According to DFT-r2SCAN, V4AlSiC2 (P-6m2) has a bulk modulus of 199 GPa.

According to DFT-r2SCAN, Mg2SiSe4 (Pnma) has a bulk modulus of 49 GPa.

According to DFT-r2SCAN, perovskite dysprosium orthogallate has a bulk modulus of 205 GPa.

According to DFT-r2SCAN, tetragonal Sc2MgSi2 (No. 127) has a bulk modulus of 91 GPa.

At the DFT-r2SCAN level, orthorhombic Hf3BN2 (No. 71) shows a bulk modulus of 241 GPa.

According to DFT-r2SCAN, orthorhombic LuCu6In6 (No. 71) has a bulk modulus of 99 GPa.

At the r²SCAN+rVV10 level, Nd3InS6 (Pnnm) shows a bulk modulus of 83 GPa.

According to DFT-r2SCAN, rhombohedral ScNbNi2Sn2 (No. 160) has a bulk modulus of 129 GPa.